First-principles data

Within r2SCAN, Ge on Ni's site in Ni2Si (Pnma) (the lowest of the inequivalent sites) is found to have a Bader charge of Ge of 0.08 e, a magnetic moment of Ge of 0 μB, a relaxation volume of 6.2 Å³, a shortest Ge-Ni distance of 2.38 Å and a shortest Ge-Si distance of 2.52 Å.
the reactant-side complex (gas-phase insertion, TiI₄ + SiHCl → Ti(SiHClI)I₃) (total electron spin 0) was studied in PBE0-D3(BJ)//ωB97X-D3(BJ) (remark: not checked against measurements), where its enthalpy at 298 K relative to the separated reactants equals -89.9 kJ/mol.